- zinc-blende aluminum phosphide(110) [No. 216], d_slab = 5.8 Å: PBEsol+D3(BJ) (remark: doubtful: it includes the strain energy of another functional's geometry) surface energy 1.34 J/m2
- CrMoN4W2(010) [No. 8], d_slab = 7.1 Å: SevenNet-l3i5 (machine-learned potential) surface energy 1.84 J/m2